{"compound": "B4PAsSb2", "space_group": "I-42m", "system": "-1.5% biaxial strain in the (001) plane", "method": "hybrid DFT (HSE06)", "calculated band gap [eV]": 1.2}